{"compound": "second intermediate in the aqueous cleavage of the Si-Si bond of Si(OH)-Si at a corner of a ten-atom cage cut from silicon and capped with H, as on a (111) face (a cluster model of silicon) by NH2O⁻", "system": "3 further explicit waters, etchant at 1 mol/L, associative path; at this point: with the bond broken and a new group on the center", "method": "B3LYP-D4/C-PCM", "Si–Si_LG distance (LG: leaving group) [Å]": 3.067}
{"compound": "third transition state in the aqueous cleavage of the Si-Si bond of SiF3-Si(SiH3)(GeH3)2 (a cluster model of SiGe) by OH⁻", "system": "3 further explicit waters, etchant at 1 mol/L, associative path; at this point: H transfer", "method": "B3LYP-D4/C-PCM", "Si–Si_LG distance (LG: leaving group) [Å]": 4.709, "magnitude of the imaginary frequency ν‡ [1/cm]": 474}
{"compound": "second intermediate in the aqueous cleavage of the Si-Si bond of Si(OH)3-SiH2PH2 (a cluster model of phosphorus-doped silicon) by OH⁻", "system": "3 further explicit waters, etchant at 1 mol/L, associative path; at this point: with the bond broken and a new group on the center", "method": "B3LYP-D4/C-PCM", "Si–Si_LG distance (LG: leaving group) [Å]": 4.159}
{"compound": "first transition state in the aqueous cleavage of the Si-Si bond of SiF3-Si(SiH3)(GeH3)2 (a cluster model of SiGe) by HF2⁻", "system": "3 further explicit waters, etchant at 1 mol/L, associative path; at this point: Si-F forms", "method": "B3LYP-D4/C-PCM", "Si–Si_LG distance (LG: leaving group) [Å]": 2.319, "magnitude of the imaginary frequency ν‡ [1/cm]": 124, "forming Si–F bond distance [Å]": 2.328, "forming bond–leaving group bond angle [deg]": 77}
{"compound": "first intermediate in the aqueous cleavage of the Si-Si bond of SiH2(OH)-SiH3 (a cluster model of silicon) by HF2⁻ with NH4⁺", "system": "3 further explicit waters, etchant at 1 mol/L, its parts already together, associative path; at this point: adduct", "method": "B3LYP-D4/C-PCM", "Si–Si_LG distance (LG: leaving group) [Å]": 2.353, "new Si–F bond length [Å]": 1.717, "entering group–reaction centre–leaving group bond angle [deg]": 97}
{"compound": "the second intermediate in the aqueous cleavage of the Si-Si bond of Si(OH)F-Si on an edge of a ten-atom cage cut from silicon and capped with H, as on a (100) face (a cluster model of silicon) by HF with H3O⁺", "system": "3 further explicit waters, etchant at 1 mol/L, its parts already together, associative path; at this point: with the bond broken and a new group on the center", "method": "B3LYP-D4/C-PCM", "Si–Si_LG distance (LG: leaving group) [Å]": 4.195}
{"compound": "the intermediate in the aqueous cleavage of the Si-Si bond of Si(OH)2-Si on an edge of a ten-atom cage cut from silicon and capped with H, as on a (100) face (a cluster model of silicon) by HF with H3O⁺", "system": "3 further explicit waters, etchant at 1 mol/L, its parts already together, associative path; at this point: adduct", "method": "B3LYP-D4/C-PCM", "Si–Si_LG distance (LG: leaving group) [Å]": 2.501, "new Si–F bond length [Å]": 1.757, "entering group–reaction centre–leaving group bond angle [deg]": 175}
{"compound": "the transition state in the aqueous cleavage of the Si-Si bond of SiH2(SiH3)-SiH3 (a cluster model of silicon) by water", "system": "no further explicit waters, etchant at 1 mol/L, direct path with no adduct; at this point: Si-O forms, Si-Si breaks and H transfer", "method": "B3LYP-D4/C-PCM", "Si–Si_LG distance (LG: leaving group) [Å]": 3.056, "magnitude of the imaginary frequency ν‡ [1/cm]": 248, "forming Si–O bond distance [Å]": 1.819, "forming bond–leaving group bond angle [deg]": 75}